DFT results

formula  symmetry  system  theory  theoretical bandgap energy [eV]  measured
WS2  P63/mmc  +1.2% biaxial strain in the (0001) plane  HSE06  1.41  unstrained WS2 (P63/mmc): band gap = 1.35 eV (indirect)